Compound  Symmetry  Case  Functional  Remark  Result
AgInSeTe  R3m  S atom occupying a Te lattice site, 1 out of 7  r²SCAN  -  average DOS within approximately ±0.4 eV of the Fermi level 0.233 states/eV per atom
Ba₂Pb(001)  Pnma  thickness t = 15.9 Å  SG4  -  workfunction 2.59 eV
FeCo₃Ni₁₂  P4/mmm  Mn atom occupying a Co lattice site (site 1 of 2), x_Mn = 16.7%  GGA-PBEsol  -  average DOS within approximately ±0.4 eV of the Fermi level 1.218 states/eV per atom; DOS spin polarization near E_F -65.12 %; total magnetic moment per cell 32.87 μ_B; largest single-site spin moment (m_max) 3.141 μ_B
Nb3Mn2Ru  P4/mmm  Hf substituting for Nb (next to 8 Mn and 6 Nb), 1 in 12  r²SCAN  -  unit-cell parameter a 3.091 angstrom; cell length c 9.312 angstrom; average of the 14 shortest interatomic distances from the doping site 2.860 angstrom; lattice volume change on a per-atom basis 0.700 %
FrK2CrO4  I-42m  -  r²SCAN  -  ΔH_f -1.98 eV atom⁻¹
Cs2SrSn2S4  C2/m  Al substituting for Sn, 1 in 6  HSE  doubtful: it includes the strain energy of another functional's geometry  substitution energy E_sub -0.46 eV
BaSr2Cu  R-3m  (11-20) surface, 10.9 Å film  MS1  -  average DOS within approximately ±0.2 eV of the Fermi level 1.313 states/eV per atom
Mg4Ag3Ga  P4/mmm  Zn substituting for Ag (site 2 of 2), 1 in 12  optB88-vdW  doubtful: it includes the strain energy of another functional's geometry  substitution energy E_sub 0.53 eV